DFT results

Ag1 In1 (#11), (100) face, 6.5 Å film
functional: PBEsol
mean distance to the nearest neighbour: 2.779 Å
distance between the film's outermost nuclei: 4.424 Å
shortest distance between two atoms: 2.762 Å

Ag4 Au5 Zn4 (#87), (110) face, 14.2 Å film
functional: r2SCAN
mean distance to the nearest neighbour: 2.661 Å
distance between the film's outermost nuclei: 13.62 Å
shortest distance between two atoms: 2.606 Å

Ag2 Cu3, (101)-oriented film, about 8 Å thick, with Ir for the outermost Ag
functional: PBEsol
mean distance to the nearest neighbour: 2.472 Å
height between the outermost atoms: 7.243 Å
distance from a replaced site to the nearest atom of the rest of the film: 2.498 Å

Al1 N2 Y1 (#33), (010) face, 3.5 Å film
functional: HSE06
mean distance to the nearest neighbour: 1.878 Å
distance between the film's outermost nuclei: 2.017 Å
shortest distance between two atoms: 1.780 Å

Cu2 Mn1 S4 Si1 (#121), (100) face, 5.3 Å film
functional: PBEsol
mean distance to the nearest neighbour: 2.175 Å
distance between the film's outermost nuclei: 5.070 Å
shortest distance between two atoms: 2.137 Å

La1 O3 Sc1 (#11), (001) face, 19.2 Å film
functional: HSE06
mean distance to the nearest neighbour: 2.088 Å
distance between the film's outermost nuclei: 17.39 Å
shortest distance between two atoms: 1.983 Å

Ga1 Rh1 Sr2 (#160), (11-20) face, 10.7 Å film
functional: r2SCAN
mean distance to the nearest neighbour: 2.755 Å
distance between the film's outermost nuclei: 8.699 Å
shortest distance between two atoms: 2.374 Å

Ge1 Rb2 Zn1 (#63), (010) face, 19.6 Å film
functional: r2SCAN
mean distance to the nearest neighbour: 2.966 Å
distance between the film's outermost nuclei: 19.36 Å
shortest distance between two atoms: 2.366 Å